Formula; System; Theory; Result
second intermediate in the aqueous cleavage of the Si-O bond of Si(OH)3-OH by HF2⁻; "3 further explicit waters, etchant at 1 mol/L, associative path; at this point: adduct"; ωB97M-V/SMD//B3LYP-D4; "Si-O Wiberg bond order (bond to the leaving group) 0.45; intrinsic atomic orbital charge on the central Si 1.92 e; intrinsic atomic orbital charge on the leaving O -0.76 e; Si-F Wiberg bond order (new bond) 0.49"
the first transition state in the aqueous cleavage of the Si-O bond of Si(OSiH3)F2-OSiH3 (a cluster model of SiO2) by water (helped by H3PO4); "3 further explicit waters, etchant at 1 mol/L, associative path; at this point: Si-O forms"; ωB97M-V/SMD//B3LYP-D4; "Si-O Wiberg bond order (bond to the leaving group) 0.73; intrinsic atomic orbital charge on the central Si 2.00 e; intrinsic atomic orbital charge on the leaving O -1.02 e; Si-O Wiberg bond order (forming bond) 0.26"
second transition state of Si-O bond breaking during aqueous etching of SiO2 with HF (modeled by the Si(OSiH3)(OH)2-OSiH3 cluster); "4 further explicit waters, etchant at 1 mol/L, associative path; at this point: H transfer"; ωB97M-V/SMD//B3LYP-D4; "Si-O Wiberg bond order (bond to the leaving group) 0.67; intrinsic atomic orbital charge on the central Si 1.92 e; intrinsic atomic orbital charge on the leaving O -1.01 e"
the first transition state in the aqueous cleavage of the Si-O bond of Si(CH3)(OH)2-OH (a cluster model of a low-k organosilicate) by HF with H3O⁺; "3 further explicit waters, etchant at 1 mol/L, its parts already together, associative path; at this point: Si-F forms and 3 H transfers"; ωB97M-V/SMD//B3LYP-D4; "Si-O Wiberg bond order (bond to the leaving group) 0.70; intrinsic atomic orbital charge on the central Si 1.81 e; intrinsic atomic orbital charge on the leaving O -0.88 e; Si-F Wiberg bond order (forming bond) 0.22"
first transition state in the aqueous cleavage of the Si-O bond of SiH3-OSiH3 (a cluster model of hydrogen silsesquioxane) by HF; "3 further explicit waters, etchant at 1 mol/L, associative path; at this point: Si-F forms and 2 H transfers"; ωB97M-V/SMD//B3LYP-D4; "Si-O Wiberg bond order (bond to the leaving group) 0.51; intrinsic atomic orbital charge on the central Si 1.02 e; intrinsic atomic orbital charge on the leaving O -1.03 e; Si-F Wiberg bond order (forming bond) 0.34"
first transition state in the aqueous cleavage of the Si-O bond of Si(CH3)(OH)2-OSiH3 (a cluster model of a low-k organosilicate) by OH⁻ with N(CH3)4⁺; "3 further explicit waters, etchant at 1 mol/L, its parts already together, associative path; at this point: Si-O forms"; ωB97M-V/SMD//B3LYP-D4; "Si-O Wiberg bond order (bond to the leaving group) 0.62; intrinsic atomic orbital charge on the central Si 1.78 e; intrinsic atomic orbital charge on the leaving O -1.03 e; Si-O Wiberg bond order (forming bond) 0.23"
the second transition state in the aqueous cleavage of the Si-O bond of Si(OH)3-OH by HF2⁻; "no further explicit waters, etchant at 1 mol/L, associative path; at this point: Si-O breaks and H transfer"; ωB97M-V/SMD//B3LYP-D4; "Si-O Wiberg bond order (bond to the leaving group) 0.38; intrinsic atomic orbital charge on the central Si 1.93 e; intrinsic atomic orbital charge on the leaving O -0.78 e"
the first intermediate in the aqueous cleavage of the Si-O bond of Si(NH2)3-OSiH3 (a cluster model of silicon oxynitride) by acid hydrolysis with H3O⁺; "3 further explicit waters, etchant at 1 mol/L, associative path; at this point: adduct"; ωB97M-V/SMD//B3LYP-D4; "Si-O Wiberg bond order (bond to the leaving group) 0.66; intrinsic atomic orbital charge on the central Si 1.76 e; intrinsic atomic orbital charge on the leaving O -1.02 e"
the second intermediate in the aqueous cleavage of the Si-O bond of Si(OSi(OH)3)2(OH)-OSi(OH)3 (a cluster model of SiO2) by OH⁻; "3 further explicit waters, etchant at 1 mol/L, associative path; at this point: adduct"; ωB97M-V/SMD//B3LYP-D4; "Si-O Wiberg bond order (bond to the leaving group) 0.61; intrinsic atomic orbital charge on the central Si 1.87 e; intrinsic atomic orbital charge on the leaving O -1.01 e"
first transition state in the aqueous cleavage of the Si-O bond of Si(C(CH3)3)(OH)2-OSiH3 (a cluster model of a low-k film or a silane's monolayer) by F⁻; "3 further explicit waters, etchant at 1 mol/L, associative path; at this point: Si-F forms"; ωB97M-V/SMD//B3LYP-D4; "Si-O Wiberg bond order (bond to the leaving group) 0.65; intrinsic atomic orbital charge on the central Si 1.76 e; intrinsic atomic orbital charge on the leaving O -1.02 e; Si-F Wiberg bond order (forming bond) 0.20"
fourth intermediate in the aqueous cleavage of the Si-O bond of Si(NH2)2(OH)-OSiH3 (a cluster model of silicon oxynitride) by HF; "3 further explicit waters, etchant at 1 mol/L, associative path; at this point: adduct"; ωB97M-V/SMD//B3LYP-D4; "Si-O Wiberg bond order (bond to the leaving group) 0.57; intrinsic atomic orbital charge on the central Si 1.83 e; intrinsic atomic orbital charge on the leaving O -1.04 e; Si-F Wiberg bond order (new bond) 0.46"
first transition state in the aqueous cleavage of the Si-O bond of Si(CH3)(OH)2-OSi(OH)3 (a cluster model of a low-k organosilicate) by acid hydrolysis with H3O⁺; "3 further explicit waters, etchant at 1 mol/L, associative path; at this point: Si-O forms and H transfer"; ωB97M-V/SMD//B3LYP-D4; "Si-O Wiberg bond order (bond to the leaving group) 0.46; intrinsic atomic orbital charge on the central Si 1.79 e; intrinsic atomic orbital charge on the leaving O -0.90 e; Si-O Wiberg bond order (forming bond) 0.32"